DFT results

Formula	Space group	Case	Functional	Result
Ti3Ru2	P4/mmm	-	vdW-DF-cx	N(E) within ~0.2 eV of EF 0.611 states/eV per atom
Hf5N4	I4/m	(100) surface, 7.1 Å film	DFT (PBEsol)	N(E) within ~0.2 eV of EF 0.491 states/eV per atom
Hf1 Si2	-	(0001)-oriented slab, about 11 Å thick, with V for the outermost Hf	DFT (r2SCAN)	N(E) within ~0.2 eV of EF 0.410 states/eV per atom; spin polarization P close to the Fermi level 0.24 %; largest local magnetic moment (spin contribution) 1.569 μB
K2N2F	C2/m	-	BLYP	N(E) within ~0.2 eV of EF 0.534 states/eV per atom